According to LAK on r2SCAN geometries, an H atom (neighbours Zn at 1.59 Å (which has 3 O), In at 1.93 Å (5 O); nearest O at 2.67 and 2.70 Å) at interstitial H (charge -1; as H on metal; nearest metals Zn at 1.6 Å, In at 1.9 Å, Zn at 2.6 Å, Ga at 3.0 Å and In at 3.3 Å) in InGaZnO4 with an amorphous structure (remark: such values missed their lab check, which had only other elements; a learned potential made the glass; usually not the lowest form at this charge) has a quadrupolar coupling C_Q(²H) of 0.079 MHz and a ηQ of 0.17.